Computed values

substitutional Ga at the Mo site 2.4 Å below the Si-terminated Mo3Si(110) surface
functional: rev-vdW-DF2
height of Ga above the clean surface's top atoms: -2.43 Å
displacement of Ga from the lattice site: 0.09 Å
distance from Ga to the nearest Si: 2.50 Å
distance from Ga to the nearest Mo: 2.51 Å
Bader charge of Ga: 0.07 e
largest displacement of a host atom: 0.12 Å

one Ga atom filling a single Al vacancy 4.2 Å beneath the Al/Ru-terminated (110) facet of RuAl
functional: rev-vdW-DF2
height of Ga above the clean surface's top atoms: -4.21 Å
displacement of Ga from the lattice site: 0.00 Å
distance from Ga to the nearest Ru: 2.58 Å
distance from Ga to the nearest Al: 3.00 Å
Bader charge of Ga: 0.41 e
largest displacement of a host atom: 0.02 Å

gallium incorporated at one Al lattice site 4.7 Å beneath the Al-terminated (001) surface of CuAl2 (θ)
functional: rev-vdW-DF2
height of Ga above the clean surface's top atoms: -4.70 Å
displacement of Ga from the lattice site: 0.02 Å
distance from Ga to the nearest Cu: 2.59 Å
distance from Ga to the nearest Al: 2.67 Å
Bader charge of Ga: -0.25 e
largest displacement of a host atom: 0.05 Å

substitutional Ga at a site 1.2 Å below the Cu(110) surface
functional: rev-vdW-DF2
height of Ga above the clean surface's top atoms: -0.93 Å
displacement of Ga from the lattice site: 0.23 Å
distance from Ga to the nearest Cu: 2.48 Å
Bader charge of Ga: 0.26 e
largest displacement of a host atom: 0.10 Å